Simulation summary

Compound; Symmetry; System; Method; Remark; Result
rutile GeO₂; P4₂/mnm, #136; Mn-on-Ge substitution, charge -1, spin 2, approx. D2h; r2SCAN on HSE06 geometries; -; "net spin on all the Ge atoms 0.06 electrons; net spin on all the Mn atoms 3.67 electrons; net spin on all the O atoms 0.27 electrons"
cubic O₃Y₂; Ia3̄, #206; Ge-on-Y substitution paired with a N-on-O substitution, net charge -1, electron spin 1/2, host Y site with 6 bonds to O averaging 2.28 Å, symmetry close to C1; HSE06; this charge is never the stable one; "net spin on all the Ge atoms 0.47 electrons; net spin on all the N atoms 0.16 electrons; net spin on all the O atoms 0.33 electrons; net spin on all the Y atoms 0.04 electrons"
HfSiO4; I41/amd; Ge on Hf's site, charge +1, spin 1/2, about C1 symmetry; PBEsol on HSE06 geometries; -; "net spin on all the Ge atoms 0.00 electrons; net spin on all the Hf atoms -0.01 electrons; net spin on all the O atoms 1.03 electrons; net spin on all the Si atoms -0.01 electrons"
diamond-cubic Ge; -; W on a lattice site, at the measured lattice, charge -1, spin 1/2, about D2d symmetry; DD-PBE0 on HSE06 geometries; -; "net spin on all the Ge atoms 0.20 electrons; net spin on all the W atoms 0.80 electrons"
zinc-blende Si₀.₅Ge₀.₅; -; Ir-on-Si substitution, ordered alloy, spin-1/2 defect with charge 0, symmetry close to C_3v; r2SCAN on HSE06 geometries; -; "net spin on all the Ge atoms 0.43 electrons; net spin on all the Ir atoms 0.28 electrons; net spin on all the Si atoms 0.29 electrons"
monoclinic O₂Zr; -; Ge-on-Zr substitution paired with a Nb-on-Zr substitution, spin-1/2 center with charge 0 and roughly C1 symmetry; HSE06; this charge is never the stable one; "net spin on all the Ge atoms 0.48 electrons; net spin on all the Nb atoms 0.01 electrons; net spin on all the O atoms 0.45 electrons; net spin on all the Zr atoms 0.04 electrons"